Calculated properties

Within hybrid DFT (HSE06), (O_Se–V_Se) pair, both in one Se plane, in free-standing trigonal-prismatic (2H) monolayer WSe2 is found to have a favored charge state with the Fermi energy at the gap centre of 0.00 e, a highest accessible stable charge state q of 0.00 e and a smallest stable q (signed) of -1 e.